Calculated properties

| compound | symmetry | system | functional | remark | result |
|---|---|---|---|---|---|
| Y5Al3C4 | P4/mbm | r2SCAN structure | LAK | - | average Fermi velocity 3.43 ×10⁵ m/s |
| rock salt Al0.67Sc0.33N with Lu on 8.33% of the cation sites | - | stress-free, one quasi-random Al28Sc16Lu4N48 cell | GGA-PBEsol | the same calculation in r2SCAN+rVV10 missed its lab check | energy relative to the wurtzite-type (B4) structure 28.3 meV per formula unit |